First-principles data

| formula | symmetry | theory | result |
|---|---|---|---|
| MoRuV2 | P4/mmm | r2SCAN | 450 nm reflectance 59 %; 550 nm reflectance 60 %; 633 nm reflectance 64 %; 650 nm reflectance 64 % |
| AgCr2Te4 | Fd-3m | r²SCAN+rVV10 | silver electric field gradient (Vzz) 0.00 ×10²¹ V/m²; chromium electric field gradient (Vzz) -0.43 ×10²¹ V/m²; quadrupole asymmetry parameter for chromium 0.00; size of the Cr NMR quadrupolar coupling CQ 1.56 MHz; highest NQR transition frequency for Cr 0.779 MHz; tellurium electric field gradient (Vzz) 5.03 ×10²¹ V/m² |
| Cs2CuMoS4 | Fddd | r²SCAN+rVV10 | net magnetization 0.0 μ_B/atom |
| AuCa2Si3Zn4 | P-4m2 | r2SCAN | optical dielectric constant (real part, 633 nm) 5.2; dielectric loss factor ε″ at 633 nm wavelength 15 |
| NbSnZr | I4/mmm | r2SCAN | average volume per atom 21 A^3/atom |
| Cu6F11O | P1 | r2SCAN | slope of Eg versus pressure -14.8 meV/GPa; calculated volume deformation potential of the band gap aV 1.36 eV; log-log slope of magnetic moment versus volume 0.13; bulk modulus 91.6 GPa |
| LiMnO4·3H2O | P63mc | r²SCAN+rVV10 | size of the Mn NMR quadrupolar coupling CQ 2.41 MHz; highest NQR transition frequency for Mn 0.723 MHz; hydrogen electric field gradient (Vzz) 3.87 ×10²¹ V/m²; quadrupole asymmetry parameter for hydrogen 0.12; size of the H NMR quadrupolar coupling CQ 0.267 MHz; highest NQR transition frequency for H 0.208 MHz |
| CuIr6Ru | P4/mmm | r2SCAN | Im ε_inter at ħω = 0.5 eV 181; Im ε_inter at ħω = 0.75 eV 105; Im ε_inter at ħω = 1 eV 100; Im ε_inter at ħω = 1.25 eV 100; Im ε_inter at ħω = 1.5 eV 69; Im ε_inter at ħω = 2 eV 38 |